AgBi2O3F (space group P21/m, #11) by r2SCAN and r2SCAN+rVV10 => low-frequency dielectric constant 42.1
spinel magnesium cobaltite by r2SCAN+U => low-frequency dielectric constant 8.4